DFT results

- gaseous trimethoxy(methyl)silane (SiMe(OMe)3), Si atom (bonded to 3 O and C), isolated molecule: r2SCAN on r2SCAN+rVV10 geometries net Bader charge of the silicon atom in the ground state 3.10 e, q_Bader(Si) with the core hole (hole charge included) 3.01 e
- Ruddlesden-Popper phase Ca3Ti2O7, (001) film at -2% biaxial strain, space group Cmc21: r2SCAN+rVV10 (remark: not checked against measurements) O weight at the valence band maximum (VBM) 0.95, Ti weight at the conduction band minimum (CBM) 0.94
- a-In–Ga–Zn–O with cation ratio In:Ga:Zn = 1:3:6, O atom (bonded to 4 Zn; 2.93 Å from the defect) at an O vacancy (charge 0; the missing O was bonded to 1 Ga and 2 Zn; nearest metals Zn at 1.6 Å, Ga at 1.6 Å, Zn at 2.2 Å, Zn at 2.6 Å and Ga at 3.3 Å): r2SCAN (remark: such values missed their lab check; a learned potential made the glass) ¹⁷O quadrupole coupling C_Q (eQV_zz/h) 2.34 MHz, asymmetry parameter of the nuclear quadrupole interaction 0.59
- CH3OH(ads) on Si-terminated WSi2(112), tetragonal phase: rev-vdW-DF2 adsorption-induced change in zero-point energy 0.05 eV, Bader net charge Q_ads -0.04 e, ΔΦ (after minus before adsorption) at one adsorbate per 1.24 nm² -0.83 eV, largest harmonic frequency of the adsorbed species 3465 1/cm
- otherwise H-covered Si(110), band of the Ge-H stretch of GeH3 bonded to Ge (one mode per cell) at the reacting site before the step GeH3* → GeH* + H2(g) (at two bonded surface atoms (Ge-GeH3 and Ge-H)), 1.3 nm² cell: rev-vdW-DF2 (remark: not checked against measurements) surface-normal component of the infrared intensity per cell 0.1 km/mol
- Ta(NH2)Br2(ads) → TaBr2(ads) + NH2(ads) on ε-TaN(10-11) (N termination): rev-vdW-DF2 (remark: this method puts whole depositions too far uphill) reaction energy with each species adsorbed separately -0.29 eV
- ordered Hf0.5Zr0.5O2 [Pc], defect pair of carbon replacing oxygen and a vacancy on the oxygen sublattice, polar orthorhombic phase, Hf and Zr in alternate (001) planes, charge +3, spin 1/2, on the O site with 1 Hf and 2 Zr at a mean 2.11 Å and the O site with 2 Hf and 1 Zr at a mean 2.11 Å, about C1 symmetry, nucleus: O with 2 Hf at 2.08 to 2.22 Å and 2 Zr at 2.14 to 2.25 Å, 4.23 Å from the atom with the most spin: r2SCAN on HSE06 geometries (remark: in a test radical the isotropic part was over 25% off the all-electron value) isotropic ¹⁷O hyperfine constant A_iso -9.14 MHz, anisotropic part b of the ¹⁷O hyperfine interaction (A∥ = a_iso + 2b) -3.61 MHz
- reactant complex of the gas-phase ligand exchange Cu(iPr-amd) + SiH3N(CH3)2 → Cu(N(CH3)2) + SiH3N(C(CH3)(NCH(CH3)2))(CH(CH3)2), singlet; iPr-amd: N,N'-diisopropylacetamidinate: PW6B95-D3(BJ)//ωB97X-D3(BJ) (remark: not checked against measurements) relative enthalpy at 298 K (vs. separated reactants) -110.9 kJ mol⁻¹
- the reaction BF* + H* → HF* + B* on Ir(211): harmonic transition-state theory on rev-vdW-DF2 (remark: this method missed its lab check on barriers) log10 of the forward rate coefficient in s⁻¹ per surface site at 200 °C, for unit coverages of the reactants -7.9, log10 of the forward rate coefficient in s⁻¹ per surface site at 300 °C, for unit coverages of the reactants -4.2, log10 of the forward rate coefficient in s⁻¹ per surface site at 400 °C, for unit coverages of the reactants -1.5, log10(k_rev/s⁻¹) at 300 °C, per site at unit coverages 10.8
- sphalerite-type GaN with Sc occupying 29.2% of the cation sublattice, unstressed, disorder represented by a single Ga34Sc14N48 quasirandom cell: PBEsol lattice constant a 4.600 Å
- Mo(CH3)Cl2 adsorbed on the Mo (110) facet: rev-vdW-DF2 (remark: some starts fell apart, so it may be short-lived) Bader net charge Q_ads -1.28 e, ΔΦ (after minus before adsorption) at one adsorbate per 1.12 nm² -0.63 eV, largest harmonic frequency of the adsorbed species 2940 1/cm
- amorphous HfO2 network, reaction Hf-O + HF → Hf-F + H-O of one molecule with one Hf-O bond, one typical site with d(Hf–O) = 2.25 Å, CN(attacked Hf) = 7 O, CN(leaving O) = 4 Hf, ∠Hf–O–Hf = 94°, 102° and 125° to this bond: r2SCAN+rVV10 (remark: this method missed its lab check on reaction energies; a learned potential made the glass; other bonds change too; the search is unsure in glasses with a metal; the molecule splits at another bond first) Gibbs free energy of reaction at 25 °C with each gas at 1 bar 0.12 eV, Gibbs free energy of reaction at 400 °C with each gas at 1 bar 0.71 eV, Gibbs free energy of reaction at 900 °C with each gas at 1 bar 1.48 eV
- the aqueous cleavage of the Si-C bond of Si(OH)3-CH2SiH3 (a cluster model of SiC or SiCO) by two HF, 3 further explicit waters, etchant at 1 mol/L, its parts already together, an alternative to the lowest path found, dissociative path: r2SCAN-D4/SMD//B3LYP-D4 (remark: this method missed its lab check; rough, as a constrained structure stands in for a saddle) effective activation Gibbs energy at 25 °C (maximum rise above the lowest preceding minimum, reactants included) 139.7 kJ mol⁻¹
- the gas-phase dissociative ionization e⁻ + SbCl2(SH) → SbCl2 + SH⁺ + 2 e⁻: CCSD(T)//ωB97X-D3(BJ) (remark: not checked against measurements) 0 K thermochemical threshold energy 12.91 eV
- gaseous GaCl(OH)2, name: chlorodihydroxogallium: ωB97M-V//ωB97X-D3(BJ) cation energy change on optimisation from the neutral molecule's geometry -0.82 eV
- addition MoOCl3(g) + SiH4(g) → Mo(SiH3)(OH)Cl3(g): transition-state theory with Eckart tunneling on ωB97M-V//ωB97X-D3(BJ) (remark: not checked against measurements; may be far slower at low pressure) log10 of the per-collision reaction probability at 100 °C in the high-pressure limit -25.5, log10 of the per-collision reaction probability at 200 °C in the high-pressure limit -21.3, log10 of the per-collision reaction probability at 300 °C in the high-pressure limit -18.4, log10 of the per-collision reaction probability at 400 °C in the high-pressure limit -16.3
- adlayer of IrCp on Si-terminated IrSi(011) (axes b < a < c), simulation cell of 1.57 nm² in the surface plane: rev-vdW-DF2 work function Φ at 0.6 nm⁻² 4.25 eV, mean atoms-in-molecules (Bader) net charge per adsorbate at 0.6 per square nanometre -0.43 e, work function Φ at 1.3 nm⁻² 3.91 eV, mean atoms-in-molecules (Bader) net charge per adsorbate at 1.3 per square nanometre -0.49 e, work function Φ at 1.9 nm⁻² 3.69 eV, mean atoms-in-molecules (Bader) net charge per adsorbate at 1.9 per square nanometre -0.52 e
- (101)-oriented α-cristobalite SiO2 with 4.9 single surface silanol groups per square nanometer, etch step (*O)SiF3 + CF2(g) → SiF3-CF2-*O (CF2 inserting into the Si-O back bond; once the site has reacted with 2 HF), periodic slab with a lateral area of 1.63 nm²: r2SCAN+rVV10 (remark: not checked against measurements) binding energy of the reactant to the surface (negative if bound) -0.41 eV, product energy relative to the separated reactants -0.89 eV, reaction energy at the most favourable site found (product relative to separated reactants) -1.07 eV
- tetragonal SnO2 (P42/mnm) with 4.17% of the Sn atoms replaced by Bi (1.1×10²¹ cm⁻³), periodic charge-neutral doping, pristine r2SCAN lattice constants, SOC not included: LAK on r2SCAN geometries (remark: not checked against measurements; its carriers are neither clearly free nor bound) calculated mean energy of the majority-spin Bi s level in the gap (above the valence band edge) 1.43 eV, calculated bottom of the majority-spin Bi s level in the gap (above the valence band edge) 1.18 eV, calculated top of the majority-spin Bi s level in the gap (above the valence band edge) 1.51 eV, filling of the majority-spin Bi s level in the gap 100 %, share on Bi of the majority-spin Bi s level in the gap 31 %
- a-SiC:H (42 at.% H, Si40C44H60), reaction Si-H + HF → Si-F + H2 of one molecule with one Si-H bond, single site chosen for low TS energy, bond length: 1.49 Å, attacked Si coordination: H 1.49 Å, C 1.86 Å, C 1.90 Å, C 1.92 Å, leaving H coordination: 1 Si: r2SCAN+rVV10 (remark: the glass is a bond-switching model) calculated Eg (Γ point, unreacted cell without the molecule) 2.92 eV, calculated HOMO–LUMO gap of the reactant-complex cell at Γ 2.93 eV, calculated HOMO–LUMO gap of the transition-state cell at Γ 2.94 eV, calculated Γ-point band gap of the product supercell 2.90 eV
- the gas-phase reaction GaH2Cl → GaH2 + Cl: ωB97M(2)//PBE0-D3(BJ) (remark: not checked against measurements) enthalpy of bond dissociation at 298 K 446.4 kJ mol⁻¹
- zinc blende gallium(III) phosphide [F-43m], silicon replacing gallium, lowest-energy configuration for each charge state: HSE06 (remark: not checked against measurements) formation energy change ΔE_form at the VBM for defect charge +1 and a -1.5% hydrostatic change in cell volume -27 meV, formation energy change ΔE_form at the VBM for defect charge +1 and a +1.5% hydrostatic change in cell volume 27 meV, change in defect formation energy at -2% biaxial strain in the (001) plane for charge state +1, with the Fermi level at the VBM 39 meV, change in defect formation energy at +2% biaxial strain in the (001) plane for charge state +1, with the Fermi level at the VBM 177 meV, formation energy relative to the unstrained crystal at -1% strain under [110] uniaxial stress, charge +1, Fermi energy at the valence band edge 50 meV, formation energy relative to the unstrained crystal at +1% strain under [110] uniaxial stress, charge +1, Fermi energy at the valence band edge 44 meV
- Zr substituting for Ga at the 180° domain wall on (21-30) in wurtzite GaN, an IDB* broken by a kink at every 2.5 cells, which steps forward by shifting these kinks along, carrying one defect of charge +1 on every 87 Å² of wall: LDA on r2SCAN+rVV10 geometries (remark: not checked against measurements) Eb of the pristine domain wall (same wall area) 1.146 eV
- gaseous Ti(OMe)3(SMe)⁻, doublet, anion of: (methanethiolato)trimethoxotitanium: ωB97X-D3(BJ) shortest Ti–O bond length (central atom to ligand) 1.885 Å, longest center-to-ligand Ti–O distance 1.914 Å, Ti–S distance 2.388 Å, minimum O-Ti-O angle 111 deg, max. bond angle O-Ti-O 117 deg, smallest ∠(O–Ti–S) 104 deg
- self-trapped holes (a peroxide at charge +2) in amorphous Ga-Zn oxide (Ga:Zn = 5:1), on atoms within a few Å of an O site at the top of the valence band, originally bonded to Ga at 1.90 Å, Ga at 1.90 Å, Zn at 2.07 Å, Ga at 2.29 Å: DD-PBE0 (remark: a learned potential made the glass; not checked against measurements, and a related check on crystals missed; a single hole may be bound too weakly; one site in one model) effective U of the defect -0.84 eV
- Ga-doped wurtzite Al0.67Sc0.33N with Ga on 8.33% of cation sites, (0001) film, -2% epitaxial strain, one Al28Sc16Ga4N48 SQS supercell: LDA (remark: not checked against measurements) basal-plane static dielectric constant at fixed strain 9.78, εzz (static, z ∥ c) at constant strain 12.26
- InAs (F-43m) with Te on 3.7% of the As sites (6.6×10²⁰ cm⁻³), periodic array of neutral dopants, at the undoped r2SCAN+rVV10 lattice, no spin-orbit coupling: TASK on r2SCAN geometries (remark: not checked against measurements) ΔEV on doping (host-core aligned) -0.062 eV, spectral weight PKm(k) of the valence band edge state 99 %, atom-projected weight of Te at the valence band edge EV 2.5 %, doping-induced conduction band edge shift (aligned at the host cores) -0.035 eV, band-unfolding weight of the CBM state 99 %, Te character of the CBM 1.1 %
- ordered Ga0.125Al0.875N [Cm], tantalum interstitial, chemically ordered alloy: DD-RSH-CAM (remark: a lower state may be missing; this method missed its lab check on levels) emission bandwidth at 300 K for hole capture by a center of charge +2 0.58 eV
- halite-structured Al0.75Sc0.25N with a cation-site Zn occupancy of 18.8% and compensating nitrogen vacancies making up 6.25% of the N sublattice, unstressed, disorder represented by a single Al27Sc12Zn9N45 quasirandom cell: PBEsol (remark: the same calculation in r2SCAN+rVV10 missed its lab check) E − Ewz 33.5 meV per formula unit
- single adatom of V on a one-layer-thick MoS2 sheet: HSE06//r2SCAN+rVV10 (remark: the same calculation in r2SCAN+rVV10 missed its lab check on barriers) hopping diffusion barrier E_hop along the lowest-barrier direction 0.557 eV
- the first intermediate in the aqueous cleavage of the B-O bond of B(OH)2-OSi(OH)3 (a cluster model of borosilicate glass) by NH3, 3 further explicit waters, etchant at 1 mol/L, associative path; at this point: adduct: ωB97M-V/SMD//B3LYP-D4 B-O Wiberg bond order (bond to the leaving group) 0.81, IAO atomic charge at the B centre 0.86 e, q_IAO(leaving O) -0.91 e, Wiberg bond order of the new B–N bond 0.61
- OSG (SiCOH) with two methyl groups per three Si atoms (modeled as Si27C18O45H54), reaction Si-O + NH3 → Si-NH2 + H-O of one molecule with one Si-O bond, local geometry of one site selected for a low transition state: Si–O 1.63 Å, Si–O–Si 126°, 4 O nearest neighbours at the attacked Si, 2 Si at the leaving O: r2SCAN+rVV10 (remark: this method missed its lab check on reaction energies; the glass is a bond-switching model) energy of reaction from the separated gas molecule and glass, negative when energetically favored 0.06 eV